Computed values

| Compound | Symmetry | System | Functional | Remark | Result | experiment |
|---|---|---|---|---|---|---|
| V4AuSiC2(11-20) slab | P-6m2, #187 | 5.8 Å thick layer | rMS-RPBEl | doubtful: it includes the strain energy of another functional's geometry | surface energy per unit area 2.59 J/m^2 | - |
| HfCoNiIn | F-43m, #216 | - | HSE12s | - | volume per atom 15.7 Å3/atom | - |
| Mg3HfNi4 | P4/mmm | neutral Mg vacancy (next to 1 Hf, 5 Mg and 8 Ni), 32-atom cell, from the pure elements | HSE06 | doubtful: it includes the strain energy of another functional's geometry | defect formation enthalpy ΔH_f 2.33 eV | - |
| CaPd4Ga2Al | R-3m, #166 | neutral Pd vacancy (14-fold site), 32 atoms per supercell, pure elements as reference | HSE06 | doubtful: it includes the strain energy of another functional's geometry | defect formation enthalpy ΔH_f 1.99 eV | - |
| Mg2Si | P4/nmm, #129 | - | BLYP | doubtful: it includes the strain energy of another functional's geometry | heat of formation -0.08 eV atom⁻¹ | Mg2Si (cubic, Fm-3m): formation enthalpy -63.59 kJ/mol, or -0.2197 eV/atom |
| In2S3 | R-3c | As substituting for In, 1 in 12 | GW (G₀W₀@r2SCAN) | - | calculated largest energy gap near the Fermi level 1.444 eV; calculated E_LUMO − E_HOMO 1.444 eV | undoped In2S3 (I41/amd): band gap 2.1 eV |
| TaRhCu4 | F-43m, #216 | - | r2SCAN | - | volume per atom 12.6 Å3/atom | - |
| CdMnBr4 | R-3m, #166 | - | r2SCAN+rVV10 | - | calculated largest energy gap near the Fermi level 2.736 eV; calculated E_LUMO − E_HOMO 2.736 eV | - |
| In2Ga2S3Se | Cm, #8 | two-dimensional crystal, 1-layer | EV93 | - | calculated minimum direct energy gap 2.376 eV | - |
| Ti3MoC4 | R-3m | - | r2SCAN | - | volume per atom 10.2 Å3/atom | - |
| KSnH(1 0 0) slab | Ama2, #40 | 11.7 Å thick layer | HSE06 | - | height difference between the highest and lowest nuclei in the film 9.354 angstrom; shortest interatomic distance 1.801 angstrom | - |
| CdSiSb2 | I-42d, #122 | - | PBEsol | - | C33 68.43 GPa; C44 32.62 GPa; Voigt-Reuss-Hill Poisson ratio ν_VRH 0.296; polycrystalline P-wave velocity 3.951 km s⁻¹; aggregate shear-wave velocity V_S 2.128 km s⁻¹; Debye temperature from elastic constants 228.3 K | - |